Calculated properties

cubic ordered In0.75Al0.25As (P-43m), Al-site Ir, an ordered alloy, in the growth that favours it most, with chemical potentials relative to the elements of -1.1 eV for Ir and -0.93 eV for Al | r2SCAN+rVV10 with HSE06 band edges (remark: not checked against measurements) | formation energy with Fermi level at valence band top (charge +2): 2.08 eV | formation energy with Fermi level at valence band top (charge +1): 2.42 eV | formation energy with Fermi level at valence band top (charge 0): 3.10 eV | formation energy with Fermi level at valence band top (charge -1): 4.05 eV | formation energy with Fermi level in mid gap: 2.94 eV